Calculated properties

| formula | system | theory | result |
|---|---|---|---|
| gaseous MoO(OMe)2⁺ | doublet, cation of: dimethoxooxomolybdenum | ωB97X-D3(BJ) | net atomic charge of molybdenum in the Hirshfeld scheme 1.12 e; Hirshfeld partial charge on the terminal oxygen bound to the central molybdenum -0.24 e; partial charge on each coordinated methoxy group in the Hirshfeld scheme 0.06 e; integrated spin density on the Mo atom (Hirshfeld partitioning) 0.94; Hirshfeld ρs of the terminal O at the central Mo 0.02; Hirshfeld spin population on each methoxy ligand 0.02 |
| gaseous Mo(NtBu)2F2⁺ | doublet, cation of: bis(tert-butylimido)difluoromolybdenum | ωB97X-D3(BJ) | net atomic charge of molybdenum in the Hirshfeld scheme 1.01 e; Hirshfeld charge on each tert-butylimido ligand 0.21 e; Hirshfeld atomic charge of each F -0.21 e; integrated spin density on the Mo atom (Hirshfeld partitioning) -0.22; Hirshfeld spin population on each tert-butylimido ligand 0.62; spin population (Hirshfeld) of each fluorine atom -0.01 |
| gaseous MoEtCl3 | name: trichloro(ethyl)molybdenum | ωB97X-D3(BJ) | net atomic charge of molybdenum in the Hirshfeld scheme 0.62 e; q_Hirshfeld(Et) -0.08 e; Hirshfeld atomic charge of each Cl -0.18 e; integrated spin density on the Mo atom (Hirshfeld partitioning) 1.62; Hirshfeld-integrated spin density on the ethyl moiety 0.05; spin population (Hirshfeld) of each chlorine atom 0.11 |
| gaseous MoF5(NHMe)⁻ | doublet, anion of: pentafluoro(methylamido)molybdenum | ωB97X-D3(BJ) | net atomic charge of molybdenum in the Hirshfeld scheme 0.84 e; minimum Hirshfeld charge on a single F atom -0.39 e; highest Hirshfeld charge on any F atom -0.30 e; Hirshfeld charge on the methylamido ligand -0.19 e; integrated spin density on the Mo atom (Hirshfeld partitioning) 0.83; min. Hirshfeld spin on one F atom 0.00 |
| gaseous MoO2(NH2)2 | name: diamidodioxomolybdenum | ωB97X-D3(BJ) | net atomic charge of molybdenum in the Hirshfeld scheme 0.94 e; Hirshfeld atomic charge of each O -0.37 e; net charge of each amido ligand from Hirshfeld population analysis -0.10 e |
| gaseous MoO2Cl(OiPr)⁻ | doublet, anion of: chloro(isopropoxo)dioxomolybdenum | ωB97X-D3(BJ) | net atomic charge of molybdenum in the Hirshfeld scheme 0.71 e; q_Hirshfeld of each terminal O on the central Mo -0.48 e; net atomic charge of chlorine in the Hirshfeld scheme -0.39 e; OiPr Hirshfeld charge -0.36 e; integrated spin density on the Mo atom (Hirshfeld partitioning) 0.78; Hirshfeld Nα − Nβ for each terminal O on the central Mo 0.03 |
| gaseous Mo(NtBu)2H2⁻ | doublet, anion of: bis(tert-butylimido)dihydridomolybdenum | ωB97X-D3(BJ) | net atomic charge of molybdenum in the Hirshfeld scheme 0.37 e; Hirshfeld charge on each tert-butylimido ligand -0.48 e; q_Hirshfeld of each terminal H on the central Mo -0.21 e; integrated spin density on the Mo atom (Hirshfeld partitioning) 0.91; Hirshfeld spin population on each tert-butylimido ligand 0.02; Hirshfeld Nα − Nβ for each terminal H on the central Mo 0.03 |